{"compound": "an O vacancy near the interface of amorphous HfO2 on amorphous Al2O3", "system": "5.1 Å into the amorphous Al2O3 from interface 2, at a site bonded to 3 Al", "method": "DFT-r2SCAN", "remark": "one site in one model; a metastable level in HSE06; not converged with the cell's size; the same calculation in HSE06 missed its lab check", "(+1/0) charge transition level above the VBM of amorphous HfO₂ [eV]": 2.50}
{"compound": "interstitial H near the interface of amorphous HfO2 on amorphous SiO2", "system": "2.1 Å into the amorphous SiO2 from interface 1, bonded to 1 O at charge +1, bonded to 1 Hf + 1 Si at charge -1", "method": "DFT-HSE06", "remark": "one site in one model; not converged with the cell's size; its depth differs with its charge; this method missed its lab check", "(+1/-1) charge transition level above the VBM of amorphous HfO₂ [eV]": 3.76, "E_CBM(a-HfO₂) − ε(+1/-1) [eV]": 1.79, "(+1/-1) charge transition level above the VBM of amorphous SiO₂ [eV]": 4.57, "E_CBM(a-SiO₂) − ε(+1/-1) [eV]": 2.90}